DFT results

| Formula | Symmetry | System | Functional | Remark | Result | measured |
|---|---|---|---|---|---|---|
| SrSi6N8 | #44 | temperature: 300 | Boltzmann equation in PET-MAD, on a structure that the potential relaxed and DFT didn't | - | mean lattice thermal conductivity κ_L at 300 K (BTE, machine learning potential) 10.74 W m-1 K-1; κ_L along the highest-κ_L direction (BTE, MLIP, 300 K) 13.23 W m-1 K-1; Boltzmann-transport lattice thermal conductivity κ_l along the poorest-conducting direction at 300 K from a machine-learned force field 7.08 W m-1 K-1; lattice thermal conductivity anisotropy ratio κ_max/κ_min at 300 K (BTE, machine-learned potential) 1.87; MLIP-BTE average κ_lat at 300 K with no isotope scattering 10.93 W m-1 K-1; mean relative phonon linewidth at 300 K (BTE, machine-learning potential) 1.32 % | - |
| ZnHfN2 | #156 | temperature: 300 | Boltzmann equation in PET-MAD, on a structure that the potential relaxed and DFT didn't | - | mean lattice thermal conductivity κ_L at 300 K (BTE, machine learning potential) 11.04 W m-1 K-1; κ_L along the highest-κ_L direction (BTE, MLIP, 300 K) 11.95 W m-1 K-1; Boltzmann-transport lattice thermal conductivity κ_l along the poorest-conducting direction at 300 K from a machine-learned force field 9.23 W m-1 K-1; lattice thermal conductivity anisotropy ratio κ_max/κ_min at 300 K (BTE, machine-learned potential) 1.29; MLIP-BTE average κ_lat at 300 K with no isotope scattering 11.20 W m-1 K-1; mean relative phonon linewidth at 300 K (BTE, machine-learning potential) 2.87 % | - |
| Cd2SeS | #160 | temperature: 300 | Boltzmann equation in PET-MAD, on a structure that the potential relaxed and DFT didn't | - | mean lattice thermal conductivity κ_L at 300 K (BTE, machine learning potential) 7.38 W m-1 K-1; κ_L along the highest-κ_L direction (BTE, MLIP, 300 K) 7.59 W m-1 K-1; Boltzmann-transport lattice thermal conductivity κ_l along the poorest-conducting direction at 300 K from a machine-learned force field 7.28 W m-1 K-1; lattice thermal conductivity anisotropy ratio κ_max/κ_min at 300 K (BTE, machine-learned potential) 1.04; MLIP-BTE average κ_lat at 300 K with no isotope scattering 7.56 W m-1 K-1; mean relative phonon linewidth at 300 K (BTE, machine-learning potential) 2.33 % | - |
| HgTe | #216 | temperature: 300 | Boltzmann equation in PET-MAD, on a structure that the potential relaxed and DFT didn't | - | mean lattice thermal conductivity κ_L at 300 K (BTE, machine learning potential) 1.40 W m-1 K-1; κ_L along the highest-κ_L direction (BTE, MLIP, 300 K) 1.40 W m-1 K-1; Boltzmann-transport lattice thermal conductivity κ_l along the poorest-conducting direction at 300 K from a machine-learned force field 1.40 W m-1 K-1; lattice thermal conductivity anisotropy ratio κ_max/κ_min at 300 K (BTE, machine-learned potential) 1.00; MLIP-BTE average κ_lat at 300 K with no isotope scattering 1.41 W m-1 K-1; mean relative phonon linewidth at 300 K (BTE, machine-learning potential) 6.98 % | thermal conductivity = 2 W/(m K) (sphalerite, 300 K) |
| Bi4CdO9 | P2/c | temperature: 300 | Boltzmann equation in PET-MAD, on a structure that the potential relaxed and DFT didn't | - | mean lattice thermal conductivity κ_L at 300 K (BTE, machine learning potential) 1.01 W m-1 K-1; κ_L along the highest-κ_L direction (BTE, MLIP, 300 K) 1.08 W m-1 K-1; Boltzmann-transport lattice thermal conductivity κ_l along the poorest-conducting direction at 300 K from a machine-learned force field 0.93 W m-1 K-1; lattice thermal conductivity anisotropy ratio κ_max/κ_min at 300 K (BTE, machine-learned potential) 1.17; MLIP-BTE average κ_lat at 300 K with no isotope scattering 1.01 W m-1 K-1; mean relative phonon linewidth at 300 K (BTE, machine-learning potential) 5.43 % | - |
| ZnS | #216 | temperature: 300, grain: 20 | Boltzmann equation in PET-MAD, on a structure that the potential relaxed and DFT didn't | - | mean lattice thermal conductivity κ_L at 300 K (BTE, machine learning potential) 45.56 W m-1 K-1; κ_L along the highest-κ_L direction (BTE, MLIP, 300 K) 45.56 W m-1 K-1; Boltzmann-transport lattice thermal conductivity κ_l along the poorest-conducting direction at 300 K from a machine-learned force field 45.56 W m-1 K-1; lattice thermal conductivity anisotropy ratio κ_max/κ_min at 300 K (BTE, machine-learned potential) 1.00; MLIP-BTE average κ_lat at 300 K with no isotope scattering 52.52 W m-1 K-1; mean relative phonon linewidth at 300 K (BTE, machine-learning potential) 1.84 % | thermal conductivity = 0.264 W/(cm K) (zincblende, 273 K) |
| CaMg2F6 | P-31m | temperature: 300 | Boltzmann equation in PET-MAD, on a structure that the potential relaxed and DFT didn't | - | mean lattice thermal conductivity κ_L at 300 K (BTE, machine learning potential) 8.29 W m-1 K-1; κ_L along the highest-κ_L direction (BTE, MLIP, 300 K) 9.25 W m-1 K-1; Boltzmann-transport lattice thermal conductivity κ_l along the poorest-conducting direction at 300 K from a machine-learned force field 6.38 W m-1 K-1; lattice thermal conductivity anisotropy ratio κ_max/κ_min at 300 K (BTE, machine-learned potential) 1.45; MLIP-BTE average κ_lat at 300 K with no isotope scattering 8.35 W m-1 K-1; mean relative phonon linewidth at 300 K (BTE, machine-learning potential) 1.58 % | - |
| CdGa3As3Se | #25 | temperature: 300, grain: 20 | Boltzmann equation in PET-MAD, on a structure that the potential relaxed and DFT didn't | - | mean lattice thermal conductivity κ_L at 300 K (BTE, machine learning potential) 6.76 W m-1 K-1; κ_L along the highest-κ_L direction (BTE, MLIP, 300 K) 8.48 W m-1 K-1; Boltzmann-transport lattice thermal conductivity κ_l along the poorest-conducting direction at 300 K from a machine-learned force field 4.14 W m-1 K-1; lattice thermal conductivity anisotropy ratio κ_max/κ_min at 300 K (BTE, machine-learned potential) 2.05; MLIP-BTE average κ_lat at 300 K with no isotope scattering 6.85 W m-1 K-1; mean relative phonon linewidth at 300 K (BTE, machine-learning potential) 1.22 % | - |
| HfO2 | #136 | temperature: 300 | Boltzmann equation in PET-MAD, on a structure that the potential relaxed and DFT didn't | - | mean lattice thermal conductivity κ_L at 300 K (BTE, machine learning potential) 24.98 W m-1 K-1; κ_L along the highest-κ_L direction (BTE, MLIP, 300 K) 31.13 W m-1 K-1; Boltzmann-transport lattice thermal conductivity κ_l along the poorest-conducting direction at 300 K from a machine-learned force field 21.91 W m-1 K-1; lattice thermal conductivity anisotropy ratio κ_max/κ_min at 300 K (BTE, machine-learned potential) 1.42; MLIP-BTE average κ_lat at 300 K with no isotope scattering 25.13 W m-1 K-1; mean relative phonon linewidth at 300 K (BTE, machine-learning potential) 1.41 % | HfO2 (phase not stated): thermal conductivity = 1.14 W/(m K) (298 to 698 K) |
| Sr3ScGaO6 | #167 | temperature: 300 | Boltzmann equation in PET-OMat, on a structure that the potential relaxed and DFT didn't | - | mean lattice thermal conductivity κ_L at 300 K (BTE, machine learning potential) 4.85 W m-1 K-1; κ_L along the highest-κ_L direction (BTE, MLIP, 300 K) 6.91 W m-1 K-1; Boltzmann-transport lattice thermal conductivity κ_l along the poorest-conducting direction at 300 K from a machine-learned force field 3.82 W m-1 K-1; lattice thermal conductivity anisotropy ratio κ_max/κ_min at 300 K (BTE, machine-learned potential) 1.81; MLIP-BTE average κ_lat at 300 K with no isotope scattering 4.87 W m-1 K-1; mean relative phonon linewidth at 300 K (BTE, machine-learning potential) 2.89 % | - |
| Mg2SiO4 | #62 | temperature: 300 | Boltzmann equation in PET-MAD, on a structure that the potential relaxed and DFT didn't | - | mean lattice thermal conductivity κ_L at 300 K (BTE, machine learning potential) 9.91 W m-1 K-1; κ_L along the highest-κ_L direction (BTE, MLIP, 300 K) 12.59 W m-1 K-1; Boltzmann-transport lattice thermal conductivity κ_l along the poorest-conducting direction at 300 K from a machine-learned force field 5.93 W m-1 K-1; lattice thermal conductivity anisotropy ratio κ_max/κ_min at 300 K (BTE, machine-learned potential) 2.12; MLIP-BTE average κ_lat at 300 K with no isotope scattering 10.04 W m-1 K-1; mean relative phonon linewidth at 300 K (BTE, machine-learning potential) 1.32 % | thermal conductivity = 0.034 W/(cm K) (forsterite, ceramic) |
| Mn2Cr3O12 | #14 | temperature: 300 | Boltzmann equation in PET-OMat, on a structure that the potential relaxed and DFT didn't | without scattering by spins | mean lattice thermal conductivity κ_L at 300 K (BTE, machine learning potential) 0.94 W m-1 K-1; κ_L along the highest-κ_L direction (BTE, MLIP, 300 K) 1.07 W m-1 K-1; Boltzmann-transport lattice thermal conductivity κ_l along the poorest-conducting direction at 300 K from a machine-learned force field 0.83 W m-1 K-1; lattice thermal conductivity anisotropy ratio κ_max/κ_min at 300 K (BTE, machine-learned potential) 1.30; MLIP-BTE average κ_lat at 300 K with no isotope scattering 0.94 W m-1 K-1; phonon thermal conductivity along a at 300 K from the BTE with MLIP force constants 0.87 W m-1 K-1 | - |
| Ba3Lu4O9 | R3 | temperature: 300 | Boltzmann equation in PET-MAD, on a structure that the potential relaxed and DFT didn't | - | mean lattice thermal conductivity κ_L at 300 K (BTE, machine learning potential) 1.69 W m-1 K-1; MLIP-BTE average κ_lat at 300 K with no isotope scattering 1.69 W m-1 K-1; mean relative phonon linewidth at 300 K (BTE, machine-learning potential) 5.65 %; κ_C/(κ_P + κ_C) at 300 K (phonon BTE, ML potential) 29.35 %; relative contribution of four-phonon processes to the scattering of heat-carrying modes at 300 K, from the Boltzmann transport equation with a machine-learned potential 7.4 %; MFP below which phonons contribute 50% of κ_lat at 300 K (ML potential, BTE) 12.1 nm | - |
| CuCrO4 | #2 | temperature: 300 | Boltzmann equation in PET-OMat, on a structure that the potential relaxed and DFT didn't | without scattering by spins | mean lattice thermal conductivity κ_L at 300 K (BTE, machine learning potential) 2.58 W m-1 K-1; κ_L along the highest-κ_L direction (BTE, MLIP, 300 K) 3.76 W m-1 K-1; Boltzmann-transport lattice thermal conductivity κ_l along the poorest-conducting direction at 300 K from a machine-learned force field 1.02 W m-1 K-1; lattice thermal conductivity anisotropy ratio κ_max/κ_min at 300 K (BTE, machine-learned potential) 3.68; MLIP-BTE average κ_lat at 300 K with no isotope scattering 2.59 W m-1 K-1; phonon thermal conductivity along a at 300 K from the BTE with MLIP force constants 1.76 W m-1 K-1 | - |
| Sr5Ge2N6 | #15 | temperature: 300 | Boltzmann equation in PET-MAD, on a structure that the potential relaxed and DFT didn't | - | mean lattice thermal conductivity κ_L at 300 K (BTE, machine learning potential) 1.37 W m-1 K-1; κ_L along the highest-κ_L direction (BTE, MLIP, 300 K) 1.45 W m-1 K-1; Boltzmann-transport lattice thermal conductivity κ_l along the poorest-conducting direction at 300 K from a machine-learned force field 1.32 W m-1 K-1; lattice thermal conductivity anisotropy ratio κ_max/κ_min at 300 K (BTE, machine-learned potential) 1.09; MLIP-BTE average κ_lat at 300 K with no isotope scattering 1.37 W m-1 K-1; mean relative phonon linewidth at 300 K (BTE, machine-learning potential) 2.90 % | - |
| CuAlO2 | #166 | temperature: 300 | Boltzmann equation in PET-MAD, on a structure that the potential relaxed and DFT didn't | - | mean lattice thermal conductivity κ_L at 300 K (BTE, machine learning potential) 59.76 W m-1 K-1; κ_L along the highest-κ_L direction (BTE, MLIP, 300 K) 77.26 W m-1 K-1; Boltzmann-transport lattice thermal conductivity κ_l along the poorest-conducting direction at 300 K from a machine-learned force field 51.00 W m-1 K-1; lattice thermal conductivity anisotropy ratio κ_max/κ_min at 300 K (BTE, machine-learned potential) 1.51; MLIP-BTE average κ_lat at 300 K with no isotope scattering 60.82 W m-1 K-1; mean relative phonon linewidth at 300 K (BTE, machine-learning potential) 1.18 % | thermal conductivity = 3.5 W/(m K) (delafossite, 298 K, bulk material) |
| Li3Ni2SbO6 | #12 | temperature: 300 | Boltzmann equation in PET-OMat, on a structure that the potential relaxed and DFT didn't | - | mean lattice thermal conductivity κ_L at 300 K (BTE, machine learning potential) 3.59 W m-1 K-1; κ_L along the highest-κ_L direction (BTE, MLIP, 300 K) 4.29 W m-1 K-1; Boltzmann-transport lattice thermal conductivity κ_l along the poorest-conducting direction at 300 K from a machine-learned force field 2.26 W m-1 K-1; lattice thermal conductivity anisotropy ratio κ_max/κ_min at 300 K (BTE, machine-learned potential) 1.90; MLIP-BTE average κ_lat at 300 K with no isotope scattering 3.61 W m-1 K-1; mean relative phonon linewidth at 300 K (BTE, machine-learning potential) 7.12 % | - |
| HgCd4S5 | #160 | temperature: 300 | Boltzmann equation in PET-MAD, on a structure that the potential relaxed and DFT didn't | - | mean lattice thermal conductivity κ_L at 300 K (BTE, machine learning potential) 2.34 W m-1 K-1; κ_L along the highest-κ_L direction (BTE, MLIP, 300 K) 2.91 W m-1 K-1; Boltzmann-transport lattice thermal conductivity κ_l along the poorest-conducting direction at 300 K from a machine-learned force field 1.21 W m-1 K-1; lattice thermal conductivity anisotropy ratio κ_max/κ_min at 300 K (BTE, machine-learned potential) 2.42; MLIP-BTE average κ_lat at 300 K with no isotope scattering 2.39 W m-1 K-1; mean relative phonon linewidth at 300 K (BTE, machine-learning potential) 3.33 % | - |
| zinc-blende BeSe | #216 | temperature: 300 | Boltzmann equation in PET-MAD, on a structure that the potential relaxed and DFT didn't | - | mean lattice thermal conductivity κ_L at 300 K (BTE, machine learning potential) 103.43 W m-1 K-1; κ_L along the highest-κ_L direction (BTE, MLIP, 300 K) 103.43 W m-1 K-1; Boltzmann-transport lattice thermal conductivity κ_l along the poorest-conducting direction at 300 K from a machine-learned force field 103.43 W m-1 K-1; lattice thermal conductivity anisotropy ratio κ_max/κ_min at 300 K (BTE, machine-learned potential) 1.00; MLIP-BTE average κ_lat at 300 K with no isotope scattering 243.55 W m-1 K-1; mean relative phonon linewidth at 300 K (BTE, machine-learning potential) 0.18 % | - |
| Y2TiO5 | #62 | temperature: 300 | Boltzmann equation in PET-MAD, on a structure that the potential relaxed and DFT didn't | - | mean lattice thermal conductivity κ_L at 300 K (BTE, machine learning potential) 5.03 W m-1 K-1; κ_L along the highest-κ_L direction (BTE, MLIP, 300 K) 6.06 W m-1 K-1; Boltzmann-transport lattice thermal conductivity κ_l along the poorest-conducting direction at 300 K from a machine-learned force field 4.45 W m-1 K-1; lattice thermal conductivity anisotropy ratio κ_max/κ_min at 300 K (BTE, machine-learned potential) 1.36; MLIP-BTE average κ_lat at 300 K with no isotope scattering 5.04 W m-1 K-1; mean relative phonon linewidth at 300 K (BTE, machine-learning potential) 2.18 % | - |
| BaSe | #225 | temperature: 300 | Boltzmann equation in PET-MAD, on a structure that the potential relaxed and DFT didn't | - | mean lattice thermal conductivity κ_L at 300 K (BTE, machine learning potential) 8.88 W m-1 K-1; κ_L along the highest-κ_L direction (BTE, MLIP, 300 K) 8.88 W m-1 K-1; Boltzmann-transport lattice thermal conductivity κ_l along the poorest-conducting direction at 300 K from a machine-learned force field 8.88 W m-1 K-1; lattice thermal conductivity anisotropy ratio κ_max/κ_min at 300 K (BTE, machine-learned potential) 1.00; MLIP-BTE average κ_lat at 300 K with no isotope scattering 9.09 W m-1 K-1; mean relative phonon linewidth at 300 K (BTE, machine-learning potential) 1.27 % | - |
| Sc4SnGe2O12 | #2 | temperature: 300, grain: 20 | Boltzmann equation in PET-MAD, on a structure that the potential relaxed and DFT didn't | - | mean lattice thermal conductivity κ_L at 300 K (BTE, machine learning potential) 3.24 W m-1 K-1; κ_L along the highest-κ_L direction (BTE, MLIP, 300 K) 3.98 W m-1 K-1; Boltzmann-transport lattice thermal conductivity κ_l along the poorest-conducting direction at 300 K from a machine-learned force field 2.75 W m-1 K-1; lattice thermal conductivity anisotropy ratio κ_max/κ_min at 300 K (BTE, machine-learned potential) 1.45; MLIP-BTE average κ_lat at 300 K with no isotope scattering 3.25 W m-1 K-1; mean relative phonon linewidth at 300 K (BTE, machine-learning potential) 3.51 % | - |
| In2SnTe | #122 | temperature: 300, grain: 20 | Boltzmann equation in PET-MAD, on a structure that the potential relaxed and DFT didn't | without scattering by electrons | mean lattice thermal conductivity κ_L at 300 K (BTE, machine learning potential) 5.46 W m-1 K-1; κ_L along the highest-κ_L direction (BTE, MLIP, 300 K) 5.47 W m-1 K-1; Boltzmann-transport lattice thermal conductivity κ_l along the poorest-conducting direction at 300 K from a machine-learned force field 5.44 W m-1 K-1; lattice thermal conductivity anisotropy ratio κ_max/κ_min at 300 K (BTE, machine-learned potential) 1.01; MLIP-BTE average κ_lat at 300 K with no isotope scattering 5.51 W m-1 K-1; phonon thermal conductivity along a at 300 K from the BTE with MLIP force constants 5.47 W m-1 K-1 | - |
| NaSn3SbTe5 | #160 | temperature: 300 | Boltzmann equation in PET-MAD, on a structure that the potential relaxed and DFT didn't | - | mean lattice thermal conductivity κ_L at 300 K (BTE, machine learning potential) 0.79 W m-1 K-1; κ_L along the highest-κ_L direction (BTE, MLIP, 300 K) 0.93 W m-1 K-1; Boltzmann-transport lattice thermal conductivity κ_l along the poorest-conducting direction at 300 K from a machine-learned force field 0.51 W m-1 K-1; lattice thermal conductivity anisotropy ratio κ_max/κ_min at 300 K (BTE, machine-learned potential) 1.83; MLIP-BTE average κ_lat at 300 K with no isotope scattering 0.79 W m-1 K-1; mean relative phonon linewidth at 300 K (BTE, machine-learning potential) 5.62 % | - |